DFT results

Cu2CdGeSe3Te (Cm) by HSE06 → theoretical gap between filled and empty levels 0.762 eV
Cd4Zn4S5Te3 (P3m1), neutral Te vacancy (next to 1 Cd and 3 Zn), 48-atom cell by PBEsol → theoretical gap between filled and empty levels 0.073 eV
ordered In<sub>0.75</sub>Al<sub>0.25</sub>As (#38), neutral vacant In site (site 2 of 2), 32-atom simulation cell by PBEsol → theoretical gap between filled and empty levels 0.000 eV
Hf2Pt2AlSb (Fdd2), neutral Hf-on-Pt antisite, 24-atom cell by PBEsol → theoretical gap between filled and empty levels 0.000 eV
Zn<sub>3</sub>Ga<sub>2</sub>Ge<sub>3</sub>N<sub>8</sub> (#81), neutral vacant Ge site (site 2 of 2), 32-atom simulation cell by HSE06 → theoretical gap between filled and empty levels 0.587 eV, net spin moment of the cell 4 μB, largest spin moment on one atom 0.645 μB
BaCuBi (#194), neutral vacant Cu site, 24-atom simulation cell by r2SCAN → theoretical gap between filled and empty levels 0.000 eV
SbTe (#164), Cd substituting for Sb (site 1 of 3), substitution level 1/18 by HSE06 → theoretical gap between filled and empty levels 0.000 eV
kesterite-type Cu<sub>2</sub>ZnSnSe<sub>4</sub>, Si substituting for Cu (site 1 of 2), substitution level 1/8 by HSE06 → theoretical gap between filled and empty levels 0.000 eV